| Compound | Space group | Method | Result |
|---|---|---|---|
| NbMnFeGa | F-43m | r²SCAN | shortest Mn–Ga bond length 2.65 Å; shortest Nb–Fe bond length 2.65 Å; shortest Nb–Mn bond length 2.65 Å |
| SrNb2V2O11 | Cm, monoclinic | r²SCAN | me*[010] 0.76 m_0; electron effective mass me* at 4° from a 1.5 m_0; electron mass 4° off the ab-plane normal 4.3 m_0 |
| Sr5O(AsO4)3 | P63/m, hexagonal | HSE | theoretical Eg^dir 3.57 eV |
| ScNbMo4 | F-43m | r²SCAN | plasma energy ħω_p 4.81 eV; square root of the mean-square Fermi velocity 5.90 ×10⁵ m/s; bulk resistivity × electron mean free path 13.8 ×10⁻¹⁶ Ω m² |
| VRu2Ir | P1, triclinic | r²SCAN | shortest V–Ru bond length 2.58 Å; shortest V–Ir bond length 2.60 Å |
| Ca2FePt2 | Immm | r²SCAN | DOS at EF with SOC 0.44 per eV per atom; E_coh (SOC) 4.52 eV/atom |
| Ba2AuGa4Ge3 | P-4m2, tetragonal | r²SCAN | mean Ba Bader volume 26.0 Å3; mean Au Bader volume 26.8 Å3; mean Ga Bader volume 19.1 Å3; mean Ge Bader volume 24.6 Å3 |
| RbLiAmO3 | Cmcm | r²SCAN | Rb 4p orbital occupancy per atom 5.9; occupied Rb 4p band centre relative to EF -11.38 eV; Am 6d orbital occupancy per atom 1.4; occupied Am 6d band centre relative to EF -4.08 eV; Am 5f orbital occupancy per atom 6.0; occupied Am 5f band centre relative to EF -1.55 eV |
| Ba3BAsS7 | Pnma | r2SCAN+rVV10 | electron density-of-states effective mass 1.5 m_0; CB effective density of states at 300 K 4.4e+19 cm^-3; energy of the next conduction band above the lowest one 0.00 eV; hole eff. mass 1.4 m_0; hole DOS mass mdh 4.1 m_0; effective valence band density of states (300 K) 2e+20 cm^-3 |
| CoNi9Ge2 | P4/mmm, tetragonal | r²SCAN | logarithmic volume derivative of the magnetic moment 0.67; bulk modulus B 213 GPa |
| Ni2CuAu | I-4m2, tetragonal | r²SCAN | local magnetic moment on Au 0.05 μ_B |
| Ti2Ir9Zn | P4/mmm, tetragonal | r²SCAN | Ti 3d orbital occupancy per atom 2.8; occupied Ti 3d band centre relative to EF -2.65 eV; Ir 5d orbital occupancy per atom 7.9; occupied Ir 5d band centre relative to EF -3.27 eV; Zn 3d orbital occupancy per atom 10; occupied Zn 3d band centre relative to EF -7.20 eV |
| Na3U2TiS6 | C2/m, monoclinic | r²SCAN | average volume per atom 21.9 A^3/atom |
| C19H16O2 | P-1, triclinic | r2SCAN+rVV10 | elastic constant C11 20.1 GPa; elastic constant C12 6.4 GPa; elastic constant C13 5.4 GPa; elastic constant C22 22.6 GPa; elastic constant C23 10.5 GPa; elastic constant C33 26.4 GPa |
| ScMg3 | P63/mmc, hexagonal | r²SCAN | lightness (L*) 81; CIE a* 4; b* value 6; C* 7 |
| EuIn | P4/mmm, tetragonal | r²SCAN | max. atomic-sphere spin moment ms 6.91 μ_B |